Task: estimate the r2SCAN result for Ni4PdAl3 in P4/mmm.
Answer: density of states within about 0.4 eV of the Fermi energy 0.407 states/eV per atom

Q: What does PBEsol give for Rh substituting for Ru in NaSr3RuO6 in R-3c (1 in 4) (remark: not the ground state; doubtful)?
A: The net spin magnetic moment per cell is 7 μB and the max. atomic spin moment ms is 1.576 μB.